Calculated properties

1. CsLiBeCl4 in P21/m: r2SCAN+rVV10 Cs 5p electron count per atom (filled states) 6.0, centroid of the occupied Cs 5p PDOS (E_VBM = 0) -6.32 eV, Cl 3p electron count per atom (filled states) 5.5, centroid of the occupied Cl 3p PDOS (E_VBM = 0) -1.76 eV
2. IrMnRuSi in F-43m, No. 216: DFT-r2SCAN d ln μ/d ln V of the magnetic moment μ 0.43, modulus of hydrostatic compression 260 GPa
3. Nb2Pd6Pt in C2/m: DFT-r2SCAN N_4d(E_F) of Nb in states/(eV·Nb atom) 1.01, N_4d(E_F) of Pd in states/(eV·Pd atom) 0.30, N_5d(E_F) of Pt in states/(eV·Pt atom) 0.31
4. Ag5PSe6 in C2/m, No. 12: DFT-r2SCAN DOS at the Fermi level 0.44 per eV per atom
5. C2TiV in P6_3/mmc, No. 194: DFT-r2SCAN magnitude of the V quadrupole coupling constant 3.10 MHz, highest nuclear quadrupole resonance frequency of vanadium 0.665 MHz, EFG V_zz (C) 0.95 ×10²¹ V/m², asymmetry parameter η of the C EFG tensor 0.00
6. Ca6NPt2 in P2_1/c, No. 14: DFT-r2SCAN DOS at the Fermi level (SOC included) 0.42 per eV per atom, binding energy per atom relative to free atoms (SOC included) 3.86 eV per atom
7. BiCNZr3 in P-3m1, No. 164: DFT-r2SCAN abs. cross section per particle volume (small sphere in water, 400–700 nm) 21 μm²/μm³, abs. cross section per particle volume (small sphere in water, 700–1350 nm) 4.3 μm²/μm³
8. YScMg6 in P4/mmm: DFT-r2SCAN cell volume per atom 24 A^3/atom
9. AgK3O2 in Pnnm, No. 58: DFT-r2SCAN conduction-band effective mass 0.97 m_0
10. Ag2AsS4Sn in P1, No. 1: DFT-r2SCAN Ag 4d electron count per atom (filled states) 9.8, Ag 4d-band center vs. E_F (occupied states) -3.52 eV, Sn 5s electron count per atom (filled states) 1.6, Sn 5s-band center vs. E_F (occupied states) -6.17 eV, Sn 5p electron count per atom (filled states) 1.8, As 4s electron count per atom (filled states) 1.8
11. Ca4Ni3Zn in Pmm2: DFT-r2SCAN DOS at the Fermi level 0.60 per eV per atom
12. Bi2CeK3Se6 in C2/m, No. 12: r2SCAN+rVV10 total magnetic moment per atom 0.1 μB per atom
13. AgCRhY2 in P4/mmm, No. 123: DFT-r2SCAN Bader partial charge averaged over Y sites 1.74 e, Bader partial charge averaged over Rh sites -0.69 e, Bader partial charge averaged over Ag sites -1.29 e, Bader partial charge averaged over C sites -1.49 e
14. As2AuLa2O in C2/m, No. 12: DFT-r2SCAN first-neighbor distance r(As–As) 2.43 Å, first-neighbor distance r(La–O) 2.43 Å, first-neighbor distance r(Au–As) 2.52 Å
15. Er2Mo2C3 in C2/m: DFT-r2SCAN N_5d(E_F) of Er in states/(eV·Er atom) 0.19, N_4d(E_F) of Mo in states/(eV·Mo atom) 0.38, N_2p(E_F) of C in states/(eV·C atom) 0.085
16. Ag3NiSc4 in P4/mmm, No. 123: DFT-r2SCAN DOS at the Fermi level 0.72 per eV per atom